{"formula": "Au2IrY3Zn3", "sg": "P-62m, #189", "case": "193Ir Mössbauer resonance", "xc": "r²SCAN", "isomer shift against Ir metal (Ir) [mm/s]": 1.20}
{"formula": "Ir2Ni2W", "sg": "C2/m, #12", "case": "193Ir Mössbauer resonance", "xc": "r²SCAN", "isomer shift against Ir metal (Ir) [mm/s]": 0.88}
{"formula": "GaIrLa", "sg": "P6_3/mmc, #194", "case": "193Ir Mössbauer resonance", "xc": "r²SCAN", "isomer shift against Ir metal (Ir) [mm/s]": 1.25}
{"formula": "IrMgRuZr", "sg": "F-43m, #216", "case": "193Ir Mössbauer resonance", "xc": "r²SCAN", "isomer shift against Ir metal (Ir) [mm/s]": 0.83, "quadrupole splitting (Ir) [mm/s]": 0.00}
{"formula": "AuGa4IrY2", "sg": "Amm2, #38", "case": "193Ir Mössbauer resonance", "xc": "r²SCAN", "isomer shift against Ir metal (Ir) [mm/s]": 0.04}
{"formula": "Ir4InSn6", "sg": "I-42m", "case": "193Ir Mössbauer spectrum", "xc": "r²SCAN", "isomer shift against Ir metal (Ir) [mm/s]": -0.77}
{"formula": "Ir2Ni", "sg": "I4/mmm, #139", "case": "193Ir Mössbauer resonance", "xc": "r²SCAN", "isomer shift against Ir metal (Ir) [mm/s]": 0.37}
{"formula": "Mg3Ir", "sg": "Pnma", "case": "193Ir Mössbauer spectrum", "xc": "r²SCAN", "isomer shift against Ir metal (Ir) [mm/s]": 1.25}
{"formula": "GaIr2V", "sg": "I4/mmm, #139", "case": "193Ir Mössbauer resonance", "xc": "r²SCAN", "isomer shift against Ir metal (Ir) [mm/s]": 0.09}
{"formula": "Fe8IrNb3", "sg": "P3m1, #156", "case": "193Ir Mössbauer resonance", "xc": "r²SCAN", "isomer shift against Ir metal (Ir) [mm/s]": 0.43}
{"formula": "LaIr2PdAl4", "sg": "R-3m", "case": "193Ir Mössbauer spectrum", "xc": "r²SCAN", "isomer shift against Ir metal (Ir) [mm/s]": 0.50}
{"formula": "Y2RhIrSi4", "sg": "Amm2", "case": "193Ir Mössbauer spectrum", "xc": "r²SCAN", "isomer shift against Ir metal (Ir) [mm/s]": 1.08}
{"formula": "Ca2BiIrO6", "sg": "P21/c", "case": "193Ir Mössbauer spectrum", "xc": "r²SCAN", "isomer shift against Ir metal (Ir) [mm/s]": -0.33}
{"formula": "H6IrLiSr", "sg": "F-43m, #216", "case": "193Ir Mössbauer resonance", "xc": "r²SCAN", "isomer shift against Ir metal (Ir) [mm/s]": 0.48, "quadrupole splitting (Ir) [mm/s]": 0.00}
{"formula": "GeIr2Mg2", "sg": "C2/c, #15", "case": "193Ir Mössbauer resonance", "xc": "r²SCAN", "isomer shift against Ir metal (Ir) [mm/s]": 1.03}
{"formula": "Ir2NiZn5", "sg": "I4/mmm, #139", "case": "193Ir Mössbauer resonance", "xc": "r²SCAN", "isomer shift against Ir metal (Ir) [mm/s]": -0.90}
{"formula": "IrLi", "sg": "P-6m2, #187", "case": "193Ir Mössbauer resonance", "xc": "r²SCAN", "isomer shift against Ir metal (Ir) [mm/s]": 1.31}
{"formula": "Ir2MgRhSc4", "sg": "R-3m, #166", "case": "193Ir Mössbauer resonance", "xc": "r²SCAN", "isomer shift against Ir metal (Ir) [mm/s]": 1.70}
{"formula": "AuI4Ir", "sg": "C2/c, #15", "case": "193Ir Mössbauer resonance", "xc": "r2SCAN+rVV10", "isomer shift against Ir metal (Ir) [mm/s]": -1.52}
{"formula": "Al3Hf2Ir2NiTi", "sg": "Amm2, #38", "case": "193Ir Mössbauer resonance", "xc": "r²SCAN", "isomer shift against Ir metal (Ir) [mm/s]": 1.49}
{"formula": "IrI3", "sg": "C2/m", "case": "193Ir Mössbauer spectrum", "xc": "r2SCAN+rVV10", "isomer shift against Ir metal (Ir) [mm/s]": -1.46}
{"formula": "IrMg4Pd3", "sg": "P4/mmm, #123", "case": "193Ir Mössbauer resonance", "xc": "r²SCAN", "isomer shift against Ir metal (Ir) [mm/s]": -0.38}
{"formula": "HoIr", "sg": "Pm-3m", "case": "193Ir Mössbauer spectrum", "xc": "r²SCAN", "isomer shift against Ir metal (Ir) [mm/s]": 1.35}
{"formula": "Ni7Ir2Cu2", "sg": "P-1", "case": "193Ir Mössbauer spectrum", "xc": "r²SCAN", "isomer shift against Ir metal (Ir) [mm/s]": 0.78}
{"formula": "Al3Hf2Ir2NiSc", "sg": "Amm2, #38", "case": "193Ir Mössbauer resonance", "xc": "r²SCAN", "isomer shift against Ir metal (Ir) [mm/s]": 1.81}
{"formula": "Ba3BiRuIrO9", "sg": "Cc", "case": "193Ir Mössbauer spectrum", "xc": "r²SCAN", "isomer shift against Ir metal (Ir) [mm/s]": -0.84}
{"formula": "F6IrNaTl2", "sg": "Fm-3m, #225", "case": "193Ir Mössbauer resonance", "xc": "r²SCAN", "isomer shift against Ir metal (Ir) [mm/s]": -3.05, "quadrupole splitting (Ir) [mm/s]": 0.00}
{"formula": "Ho5Ir3", "sg": "P63/mcm", "case": "193Ir Mössbauer spectrum", "xc": "r²SCAN", "isomer shift against Ir metal (Ir) [mm/s]": 2.38}
{"formula": "LaIrGaN", "sg": "P4/nmm", "case": "193Ir Mössbauer spectrum", "xc": "r²SCAN", "isomer shift against Ir metal (Ir) [mm/s]": -0.05}
{"formula": "CuIrNi2O6", "sg": "P1, #1", "case": "193Ir Mössbauer resonance", "xc": "r²SCAN", "isomer shift against Ir metal (Ir) [mm/s]": 0.22}
{"formula": "Li2Ti2Ir2GaSi", "sg": "P-4m2", "case": "193Ir Mössbauer spectrum", "xc": "r²SCAN", "isomer shift against Ir metal (Ir) [mm/s]": 1.17}
{"formula": "Ir4SnBi12", "sg": "Im-3", "case": "193Ir Mössbauer spectrum", "xc": "r2SCAN+rVV10", "isomer shift against Ir metal (Ir) [mm/s]": -0.71}